Calculated properties

| crystal | case | method | remark | direction-averaged optical permittivity |
|---|---|---|---|---|
| cation–anion co-doped tetragonal HfO2 (P42/nmc) with Gd on 12.5% of cation sites and F on 6.25% of anion sites | relaxed lattice parameters and positions (zero stress), one Hf28Gd4O60F4 SQS, no configurational averaging | LDA | not checked against measurements; the tetragonal cell is distorted, and is tetragonal only on average | 4.97 |